DFT results

| formula | space group | method | result |
|---|---|---|---|
| Zr4Nb3Pb | Im-3m | r²SCAN | volumetric mass density 8.34 g/cc; signed distance to the hull of all other phases (positive above) 171 meV per atom; cohesive energy of the solid 5.55 eV atom⁻¹; D(E_F) 1.14 per eV per atom |
| Cs2SnI6 | Fm-3m | r2SCAN+rVV10 | volumetric mass density 4.86 g/cc; signed distance to the hull of all other phases (positive above) -34 meV per atom; cohesive energy of the solid 2.61 eV atom⁻¹ |
| YZrPd6 | Fm-3m | r²SCAN | volumetric mass density 10.30 g/cc; signed distance to the hull of all other phases (positive above) 6 meV per atom; cohesive energy of the solid 5.18 eV atom⁻¹; D(E_F) 0.14 per eV per atom |
| NiO2 | Pnma | r²SCAN | volumetric mass density 5.59 g/cc; cohesive energy of the solid 4.29 eV atom⁻¹ |
| ThTe5 | Cmcm | r2SCAN+D4 | volumetric mass density 6.16 g/cc; signed distance to the hull of all other phases (positive above) 70 meV per atom; D(E_F) 0.03 per eV per atom |
| KAu8Ga14 | I4mm | r2SCAN+rVV10 | volumetric mass density 9.76 g/cc; signed distance to the hull of all other phases (positive above) 24 meV per atom; cohesive energy of the solid 3.43 eV atom⁻¹; D(E_F) 0.30 per eV per atom |
| SrGa6 | P4/mmm | r²SCAN | volumetric mass density 5.11 g/cc; cohesive energy of the solid 2.74 eV atom⁻¹; D(E_F) 0.449 per eV per atom |
| Fe3Co4 | R-3 | r²SCAN | volumetric mass density 8.43 g/cc; signed distance to the hull of all other phases (positive above) 12 meV per atom; cohesive energy of the solid 4.88 eV atom⁻¹; D(E_F) 0.60 per eV per atom |